Computed values

1. Ba5In4Te4S7 [Imm2]: r2SCAN+rVV10 and r2SCAN (remark: signs depend on the cell's orientation) piezoelectric coefficient d15 -5.2 pC/N, piezoelectric coefficient d24 20.7 pC/N, piezoelectric coefficient d31 -4.6 pC/N, piezoelectric coefficient d32 0.6 pC/N, piezoelectric coefficient d33 4.8 pC/N
2. Gd2GeB2O8 [Pbcn]: DFT-r2SCAN rms displacement u_rms of Gd along [100] at T = 298 K 0.062 Å, u_rms(Gd) along b at 298 K 0.065 Å, square root of the c-axis mean-square displacement (MSD) of Gd at 298 K 0.075 Å, rms displacement u_rms of Ge along [100] at T = 298 K 0.058 Å, u_rms(Ge) along b at 298 K 0.064 Å, square root of the c-axis mean-square displacement (MSD) of Ge at 298 K 0.067 Å
3. MgHg2CdTe4 [I-42m], electrons: r2SCAN + spin-orbit coupling (remark: The undoped crystal's own electrons and holes change the coefficient by 10 μV/K or more up to 10¹⁸ per cm³ at 900 K, and the second set's often at heavier doping and lower temperature too. Those values hang on the gap, and on giving electrons and holes the same relaxation time. r2SCAN usually makes a gap too narrow. HSE06 gives these bands a gap of 0.85 eV) Seebeck coefficient α for a doping density of 1e+18/cm³ at 900 K -257 μV/K, Seebeck coefficient α for a doping density of 1e+19/cm³ at 900 K -154 μV/K
4. tetragonal Fe2GeO4 [I41/a], for T = 300 K: r2SCAN+U frequency ω at which the normalized cumulative κL reaches 50% 85 cm^-1, frequency ω at which the normalized cumulative κL reaches 90% 204 cm^-1
5. Ti2GaN [P63/mmc], Ti 2p core level, reference: titanium, in space group 194: DFT-r2SCAN binding energy relative to the Fermi level 454.14 eV, core-level shift (CLS) 0.34 eV, initial-state shift 0.28 eV, final-state contribution to the CLS 0.05 eV
6. pekovite (SrSi2B2O8): DFT-r2SCAN cv at 298 K 0.631 kJ/(kg K)
7. α-As2Se3, for T = 600 K: r2SCAN+rVV10 median group velocity vg of the heat carriers in the most thermally resistive direction 1.0 km/s, median relaxation time of heat-carrying phonons along the lowest-κ direction 8.4 ps
8. triclinic LiYMo2O8 [P-1], electron transport: HSE06 + spin-orbit coupling (remark: The electrons are so heavy that they may hop rather than move in bands, which the calculation assumes) Seebeck coefficient α for a doping density of 1e+18/cm³ at 300 K -771 μV/K, Seebeck coefficient α for a doping density of 1e+19/cm³ at 300 K -573 μV/K, Seebeck coefficient α for a doping density of 1e+20/cm³ at 300 K -374 μV/K, Seebeck coefficient α for a doping density of 1e+21/cm³ at 300 K -175 μV/K